Simulation summary

According to HSE06 with spin-orbit coupling, TlPb$_{2}$BiAsF$_{5}$ [P3m1, trigonal] has a share of Rashba's pattern in the valence edge's spins in HSE06 of 100 %.